{"compound": "tantalum", "space_group": "Im-3m, no. 229", "system": "free-standing wire, 1.09 nm across and running along [110],, 24 atoms per unit cell", "method": "r2SCAN", "share of the bulk's bonds lost in the ideal cut (bonds of up to 3.44 Å) [%]": 27, "share of undercoordinated atoms in the ideal cut [%]": 75}